compound & space group & case & theory & remark & result \\
\hline
fluorite-type nickel disilicide & - & -4.5% [001] uniaxial strain, lateral dimensions fixed & GGA-PBEsol & without LO-TO splitting & highest zone-center phonon frequency 399 cm⁻¹ \\
BiSbSe3 & - & 2D form, biaxial strain ε∥ = +0.75% & DFT-LDA & - & energy relative to the unstrained cell 0.736 meV/atom; mean in-plane stress, positive in tension 0.681 N/m \\
Sn3Ge5S4Se4 & - & 2D form, biaxial strain ε∥ = +1% & DFT-LDA & doubtful & ionization potential 4.86 eV \\
orthorhombic Pb3ZrSn2O9 & Pmm2 & - & MACE-MPA-0 (machine-learned potential) & - & formation energy -1.88 eV per atom \\
GeS (germanium monosulfide) & - & 2D form, biaxial strain ε∥ = -1% & MACE-MPA-0 (machine-learned potential) & - & energy relative to the unstrained cell 1.312 meV/atom; mean in-plane stress, positive in tension -0.545 N/m \\
AlB2-type tantalum diboride & - & - & vdW-DF-cx & - & lowest optical phonon at the zone centre (negative if imaginary) 411.4 cm⁻¹ \\
orthorhombic InSbS4 & Cmmm & constrained to the InSbSe4 lattice & r2SCAN meta-GGA & doubtful & density of states within about 0.2 eV of the Fermi level 0.389 states/eV per atom \\
In2GaAlN4 & I-4 & +1.5% biaxial strain in the (001) plane & GGA-PBEsol & - & lowest optical phonon at the zone centre (negative if imaginary) 145.0 cm⁻¹ \\